Calculated properties

r²SCAN run on Bi atom inserted into amorphous Ru₅₀Ti₅₀, geometry-optimized from the largest cavities, site average (remark: not checked against measurements; a learned potential made the glass) finished: solution energy relative to bulk Bi = 1.41 eV
PBEsol on r2SCAN geometries run on tantalum nitride in P6̄2m, No. 189, Zn in an interstitial position (remark: not checked against measurements; may not be converged with the cell's size; it pushes an atom of N off its site) finished: solution energy of Zn relative to bulk Zn = 7.68 eV
optB86b-vdW on r2SCAN geometries run on OsAl in Pm3̄m, No. 221, Mo substitutional on Os, chemical potentials bounded by the elemental phases or spontaneous vacancy formation, competing compounds not considered (remark: not checked against measurements) finished: solution energy of Mo under Os-rich conditions, relative to bulk Mo = 0.81 eV, solution energy of Mo under Al-rich conditions, relative to bulk Mo = 0.08 eV
RPBE on r2SCAN geometries run on Hf atom inserted into amorphous Ni₅₅W₄₅, geometry-optimized from the largest cavities, site average (remark: not checked against measurements; a learned potential made the glass) finished: solution energy relative to bulk Hf = -0.34 eV, dissolution energy at the saddle point of the lowest-barrier hop, relative to bulk Hf = 2.26 eV
PBEsol on rescaled r2SCAN geometries run on niobium nitride in P6̄m2, No. 187, V_Nb–C complex, C with 1 NN N, host N off-site, incl. E_f(V_Nb), relative to diamond and pure Nb (remark: not checked against measurements) finished: solution energy E_sol excluding zero-point energy = 6.63 eV
PBEsol on r2SCAN geometries run on Ir atom inserted into amorphous Si₂N₂O, charge q = +1, E_F − E_VBM = E_g/2, mean of the per-cell minimum-energy sites (remark: not checked against measurements; a learned potential made the glass; the guest binds to a flaw of the glass in some cells; this method may prefer other sites) finished: solution energy relative to bulk Ir = 3.81 eV, E_sol (ref. free Ir atom) = -4.56 eV
r2SCAN+rVV10 on rescaled r2SCAN geometries run on zirconium nitride in Fm3̄m, No. 225, V_N–O complex, O neighboring 6 Zr, incl. N vacancy formation, μ_O from H₂O with H₂ as product, μ_N from pure N (remark: not checked against measurements) finished: solution energy E_sol excluding zero-point energy = 1.10 eV, energy of dissolution (r2SCAN ZPVE included) = 0.86 eV
PBEsol on r2SCAN geometries run on titanium disilicide in Cmcm, No. 63, Ru substitutional on Ti (remark: not checked against measurements) finished: Ru impurity formation energy, referenced to bulk Ru and bulk Ti = 2.05 eV
r²SCAN run on Ni₂Al₃ in P3̄m1, No. 164, Ge substitutional on Ni, chemical potentials bounded by the elemental phases or spontaneous vacancy formation, competing compounds not considered (remark: not checked against measurements) finished: solution energy of Ge under Ni-rich conditions, relative to bulk Ge = 2.05 eV, solution energy of Ge under Al-rich conditions, relative to bulk Ge = 0.45 eV
optB86b-vdW on r2SCAN geometries run on zirconium disilicide in Cmcm, No. 63, Mg substitutional on Zr (remark: not checked against measurements) finished: Mg impurity formation energy, referenced to bulk Mg and bulk Zr = 2.76 eV
HSE06 on r2SCAN geometries run on an extra Pt atom in amorphous Al2O3, charge 0, mean over cells' lowest sites (remark: not checked against measurements; a learned potential made the glass) finished: E_sol (ref. free Pt atom) = -2.41 eV
r2SCAN+rVV10 on rescaled r2SCAN geometries run on hafnium carbide in Fm3̄m, No. 225, V_Hf–Cl complex, V_Hf-trapped Cl, 5 Hf/5 C coordination, host C relaxed away from lattice sites, V_Hf formation counted, referenced to Cl₂(g) and pure Hf (remark: not checked against measurements) finished: solution energy E_sol excluding zero-point energy = 6.99 eV, energy of dissolution (r2SCAN ZPVE included) = 7.03 eV
PBEsol on r2SCAN geometries run on RuTi in Pm-3m, Re on Ru's site (remark: not checked against measurements) finished: Re impurity formation energy, referenced to bulk Re and bulk Ru = 0.45 eV
PBEsol on r2SCAN geometries run on Nb2N in P-31m, Os on Nb's site (remark: not checked against measurements) finished: Os impurity formation energy, referenced to bulk Os and bulk Nb = 2.64 eV
optB86b-vdW on r2SCAN geometries run on titanium silicon carbide in P6₃/mmc, No. 194, Au substitutional on Ti, most stable of the symmetry-inequivalent sites (remark: not checked against measurements) finished: Au impurity formation energy, referenced to bulk Au and bulk Ti = 4.33 eV
optB86b-vdW on r2SCAN geometries run on TiAlN₂ in I4₁/amd, No. 141, Mg substitutional on Al, atomically ordered alloy (remark: not checked against measurements) finished: Mg impurity formation energy, referenced to bulk Mg and bulk Al = -0.14 eV